First-principles data

triclinic ordered Cd0.625Hg0.375Se0.75Te0.25 [P1], neutral tellurium vacancy defect (Vac_Te) (next to 2 Cd and 2 Hg), 32-site supercell by DFT (r2SCAN) → calculated widest gap near the Fermi level 0.973 eV, calculated gap between filled and empty levels 0.973 eV
monoclinic La3Al3TlSn2 [Cm] by DFT (r2SCAN) → density 6.344 g/cm³, mean distance to the nearest neighbour 2.838 Å, lattice constant a 12.06 Å, lattice constant b 4.550 Å, lattice constant c 9.139 Å, β of the conventional cell 101.3 °
orthorhombic ordered GaP0.75As0.125Sb0.125 [Amm2], neutral gallium vacancy defect (Vac_Ga) (next to 3 P and 1 Sb), 32 atoms per supercell, pure elements as reference by hybrid DFT (HSE06) (remark: doubtful: it includes the strain energy of another functional's geometry) → defect formation energy 3.64 eV
BaAuZnIn [R3m] by DFT (PBEsol) → density of states within about 0.4 eV of the Fermi level 0.647 states/eV per atom
hexagonal ordered SrAuP0.5As0.5(11-20) surface [P-6m2], 8.8 Å slab by r2SCAN+SOC → calculated smallest direct gap 0.684 eV
Ti2Co3Al [Cmmm], Zr substituting for Ti, 1 in 8 by DFT (r2SCAN) → lattice constant a 4.176 Å, lattice constant b 12.52 Å, lattice constant c 2.978 Å, mean distance from the doped site to its 8 nearest neighbours 2.614 Å, change in volume per atom 2.248 %
Sc3Pt2, (10-10)-oriented film, approximately 12 Å thick by HSE12s → density of states within about 0.2 eV of the Fermi level 0.595 states/eV per atom
rhombohedral Ni3Zn3Ga [R-3m] by hybrid DFT (HSE06) → density of states within about 0.4 eV of the Fermi level 0.312 states/eV per atom
NbNi2Al [P63/mmc], neutral Al vacancy, 32-atom cell by MS0 → density of states within about 0.4 eV of the Fermi level 0.610 states/eV per atom
orthorhombic YFBr2 [Immm], nanosheet, 2-layer stack by vdW-DF2 → calculated smallest direct gap 3.756 eV
hexagonal ScSH [P-6m2] by DFT (r2SCAN) → lattice constant a 3.500 Å, lattice constant c 3.524 Å
orthorhombic PtAl3InGa [I2_12_12_1] by DFT (r2SCAN) → mean distance from In to its 10 nearest neighbours 2.918 Å